DFT results

formula  case  method  remark  result
an extra Mo atom in amorphous ZrB2  relaxed from the largest voids, mean over sites  RPBE on r2SCAN geometries  the same calculation in r2SCAN missed its lab check; a learned potential made the glass; some hops end in hardly any well; single hops understate the barrier to diffusion  lowest hopping barrier (single jump) 2.58 eV; solution energy at the easiest hop's saddle against bulk Mo 2.82 eV
interstitial W in amorphous Ru37Ta37N26  geometry-optimized from the largest cavities, site average  PBEsol on r2SCAN geometries  the same calculation in r2SCAN missed its lab check; a learned potential made the glass; single hops understate the barrier to diffusion  lowest hopping barrier (single jump) 1.82 eV; solution energy at the easiest hop's saddle against bulk W 2.75 eV
an extra Cu atom in amorphous Zr61Ni39  relaxed from the largest voids, mean over sites  PBEsol on r2SCAN geometries  the same calculation in r2SCAN missed its lab check; a learned potential made the glass; some hops end in hardly any well; single hops understate the barrier to diffusion  lowest hopping barrier (single jump) 0.57 eV
an extra Bi atom in amorphous Ti42C17N41  relaxed from the largest voids, mean over sites  PBEsol on r2SCAN geometries  the same calculation in r2SCAN missed its lab check; a learned potential made the glass; the glass settled further at some sites; single hops understate the barrier to diffusion  lowest hopping barrier (single jump) 1.90 eV; solution energy at the easiest hop's saddle against bulk Bi 3.00 eV
interstitial Mo in amorphous W36Si14N50  geometry-optimized from the largest cavities, site average  RPBE on r2SCAN geometries  the same calculation in r2SCAN missed its lab check; a learned potential made the glass; the electronic state varies in some hops; the glass settled further at some sites; single hops understate the barrier to diffusion  lowest hopping barrier (single jump) 1.25 eV; solution energy at the easiest hop's saddle against bulk Mo 1.94 eV
interstitial Re in amorphous TaN  geometry-optimized from the largest cavities, site average  r2SCAN  this method missed its lab check; a learned potential made the glass; the glass settled further at some sites; single hops understate the barrier to diffusion  lowest hopping barrier (single jump) 2.05 eV; solution energy at the easiest hop's saddle against bulk Re 3.42 eV
an extra Rh atom in amorphous Ta50C25N25  relaxed from the largest voids, mean over sites  PBEsol on r2SCAN geometries  the same calculation in r2SCAN missed its lab check; a learned potential made the glass; the glass settled further at some sites; single hops understate the barrier to diffusion  lowest hopping barrier (single jump) 1.71 eV; solution energy at the easiest hop's saddle against bulk Rh 1.43 eV
an extra Si atom in amorphous Cu50Ta50  relaxed from the largest voids, mean over sites  PBEsol on r2SCAN geometries  the same calculation in r2SCAN missed its lab check; a learned potential made the glass; other atoms move most in some hops; single hops understate the barrier to diffusion  lowest hopping barrier (single jump) 0.81 eV
interstitial Ru in amorphous Ru37Ta37N26  geometry-optimized from the largest cavities, site average  r2SCAN  this method missed its lab check; a learned potential made the glass; single hops understate the barrier to diffusion  lowest hopping barrier (single jump) 1.44 eV; solution energy at the easiest hop's saddle against bulk Ru 2.58 eV
interstitial Ag in amorphous Ta50Si20N30  geometry-optimized from the largest cavities, site average  RPBE on r2SCAN geometries  the same calculation in r2SCAN missed its lab check; a learned potential made the glass; the glass settled further at some sites; single hops understate the barrier to diffusion  lowest hopping barrier (single jump) 1.77 eV; solution energy at the easiest hop's saddle against bulk Ag 3.02 eV
interstitial W in amorphous NbN  geometry-optimized from the largest cavities, site average  PBEsol on r2SCAN geometries  the same calculation in r2SCAN missed its lab check; a learned potential made the glass; the glass settled further at some sites; some hops don't start from their lowest state; single hops understate the barrier to diffusion  lowest hopping barrier (single jump) 1.92 eV; solution energy at the easiest hop's saddle against bulk W 2.84 eV
an extra Li atom in amorphous Ti42C17N41  relaxed from the largest voids, mean over sites  RPBE on r2SCAN geometries  the same calculation in r2SCAN missed its lab check; a learned potential made the glass; other atoms move most in some hops; single hops understate the barrier to diffusion  lowest hopping barrier (single jump) 0.54 eV; solution energy at the easiest hop's saddle against bulk Li -0.35 eV
interstitial Mo in amorphous W50Si20N30  geometry-optimized from the largest cavities, site average  PBEsol on r2SCAN geometries  the same calculation in r2SCAN missed its lab check; a learned potential made the glass; the glass settled further at some sites; some hops end in hardly any well; single hops understate the barrier to diffusion  lowest hopping barrier (single jump) 1.50 eV; solution energy at the easiest hop's saddle against bulk Mo 1.69 eV
interstitial Ag in amorphous Cu50Zr50  geometry-optimized from the largest cavities, site average  r2SCAN  this method missed its lab check; a learned potential made the glass; other atoms move most in some hops; single hops understate the barrier to diffusion  lowest hopping barrier (single jump) 1.02 eV
an extra Ir atom in amorphous TiN  relaxed from the largest voids, mean over sites  r2SCAN  this method missed its lab check; a learned potential made the glass; single hops understate the barrier to diffusion  lowest hopping barrier (single jump) 2.31 eV; solution energy at the easiest hop's saddle against bulk Ir 3.20 eV
interstitial Pt in amorphous WN  geometry-optimized from the largest cavities, site average  PBEsol on r2SCAN geometries  the same calculation in r2SCAN missed its lab check; a learned potential made the glass; some hops don't start from their lowest state; the glass settled further at some sites; other atoms move most in some hops; single hops understate the barrier to diffusion  lowest hopping barrier (single jump) 1.71 eV; solution energy at the easiest hop's saddle against bulk Pt 2.32 eV
interstitial Cu in amorphous W2N  geometry-optimized from the largest cavities, site average  RPBE on r2SCAN geometries  the same calculation in r2SCAN missed its lab check; a learned potential made the glass; other atoms move most in some hops; the glass settled further at some sites; a lower path may be missing; single hops understate the barrier to diffusion  lowest hopping barrier (single jump) 0.91 eV; solution energy at the easiest hop's saddle against bulk Cu 1.89 eV
interstitial Ti in amorphous W36Si14N50  geometry-optimized from the largest cavities, site average  PBEsol on r2SCAN geometries  the same calculation in r2SCAN missed its lab check; a learned potential made the glass; some hops don't start from their lowest state; the glass settled further at some sites; other atoms move most in some hops; single hops understate the barrier to diffusion  lowest hopping barrier (single jump) 1.42 eV; solution energy at the easiest hop's saddle against bulk Ti -0.99 eV
interstitial Ru in amorphous Ta75Si25  geometry-optimized from the largest cavities, site average  RPBE on r2SCAN geometries  the same calculation in r2SCAN missed its lab check; a learned potential made the glass; some hops don't start from their lowest state; single hops understate the barrier to diffusion  lowest hopping barrier (single jump) 0.97 eV; solution energy at the easiest hop's saddle against bulk Ru 1.24 eV
interstitial W in amorphous Ti37Al27C36  geometry-optimized from the largest cavities, site average  PBEsol on r2SCAN geometries  the same calculation in r2SCAN missed its lab check; a learned potential made the glass; other atoms move most in some hops; single hops understate the barrier to diffusion  lowest hopping barrier (single jump) 1.30 eV; solution energy at the easiest hop's saddle against bulk W 1.96 eV
interstitial Ru in amorphous Pd80Si20  geometry-optimized from the largest cavities, site average  RPBE on r2SCAN geometries  the same calculation in r2SCAN missed its lab check; a learned potential made the glass; other atoms move most in some hops; the electronic state varies in some hops; single hops understate the barrier to diffusion  lowest hopping barrier (single jump) 0.93 eV
interstitial Ir in amorphous Ta75Si25  geometry-optimized from the largest cavities, site average  RPBE on r2SCAN geometries  the same calculation in r2SCAN missed its lab check; a learned potential made the glass; single hops understate the barrier to diffusion  lowest hopping barrier (single jump) 1.09 eV; solution energy at the easiest hop's saddle against bulk Ir 0.91 eV
interstitial Mo in amorphous TiN  geometry-optimized from the largest cavities, site average  PBEsol on r2SCAN geometries  the same calculation in r2SCAN missed its lab check; a learned potential made the glass; the glass settled further at some sites; single hops understate the barrier to diffusion  lowest hopping barrier (single jump) 2.10 eV; solution energy at the easiest hop's saddle against bulk Mo 2.62 eV
interstitial Mo in amorphous MoN  geometry-optimized from the largest cavities, site average  r2SCAN  this method missed its lab check; a learned potential made the glass; some hops don't start from their lowest state; single hops understate the barrier to diffusion  lowest hopping barrier (single jump) 1.18 eV; solution energy at the easiest hop's saddle against bulk Mo 1.64 eV